The reaction C2H5* → C2H4 + H* at a full inhibitor layer of iodoethane (bound by EtI → C2H5* + I*; 1.7 per nm²) on bare TiN(100) (1.78 nm² cell) was studied in transition-state theory on optB88-vdW//r²SCAN+rVV10 (remark: r2SCAN+rVV10 missed its lab check on layers' densities and losses; the loss may only thin the layer), where its log10 of the net rate per site in s⁻¹, ignoring competing reactions (150 °C) equals -0.7, its log10 of the net rate per site in s⁻¹, ignoring competing reactions (250 °C) equals 2.3, its log10 of the net rate per site in s⁻¹, ignoring competing reactions (350 °C) equals 4.2 and its log10 of the net rate per site in s⁻¹, ignoring competing reactions (450 °C) equals 5.5.
The reaction Ru(EtCp)* + H2 → RuH* + EtCpH on a-HfO2 (6.7 OH/nm²) bearing O-Ru(EtCp)* formed by O-H* + Ru(EtCp)(dmpd) → O-Ru(EtCp)* + Hdmpd (1.19 nm² cell, gas at 10 Pa) was studied in transition-state theory on r²SCAN+rVV10 (remark: not checked against measurements; from a constrained structure, not a true saddle; one patch of a glass that a learned potential made; the reference surface relaxed to a lower form; with estimated vibrations), where its log10 of the net rate per site in s⁻¹, ignoring competing reactions (150 °C) equals -28.5, its log10 of the net rate per site in s⁻¹, ignoring competing reactions (250 °C) equals -21.6, its log10 of the net rate per site in s⁻¹, ignoring competing reactions (350 °C) equals -16.9 and its log10 of the net rate per site in s⁻¹, ignoring competing reactions (450 °C) equals -13.5.
Within transition-state theory on rev-vdW-DF2//r²SCAN+rVV10, the reaction AlCl3 → AlCl2* + Cl* at a full inhibitor layer of butanethiol (bound by BuSH → C4H9S* + ½ H2; 6.1 per nm²), less one molecule per cell, on bare W(110) (1.48 nm² cell, gas at 10 Pa) (remark: not checked against measurements; from a constrained structure, not a true saddle; the inhibitors move aside, over an unknown barrier; the rate leaves out the wait in a deeper state, so may be far too fast; the reference layer relaxed to a lower form; the top may be a constrained point on the way into the layer; with estimated vibrations) is found to have a log10 of the net rate per site in s⁻¹, ignoring competing reactions (150 °C) of -7.3, a log10 of the net rate per site in s⁻¹, ignoring competing reactions (250 °C) of -5.9 and a log10 of the net rate per site in s⁻¹, ignoring competing reactions (350 °C) of -4.9.
The reaction O-H* + Ta(NtBu)(NMe2)3 → O-Ta(NHtBu)(NMe2)3* (Ta(NtBu)(NMe2)3 = (tert-butylimido)tris(dimethylamido)tantalum) at a full inhibitor layer of (dimethylamino)trimethylsilane (bound by SiMe3(NMe2) + H* → SiC3H9* + C2H7N; 2.8 per nm²) on a-SiO2 (4.1 OH/nm²) (1.45 nm² cell, gas at 10 Pa) was studied in transition-state theory on r²SCAN+rVV10 (remark: not checked against measurements; one patch of a glass that a learned potential made; the product can fall back, so it assumes a further step that takes 1 s; the slab has a lower form; with estimated vibrations), where its log10 of the net rate per site in s⁻¹, ignoring competing reactions (150 °C) equals -31.0, its log10 of the net rate per site in s⁻¹, ignoring competing reactions (250 °C) equals -28.4 and its log10 of the net rate per site in s⁻¹, ignoring competing reactions (350 °C) equals -26.6.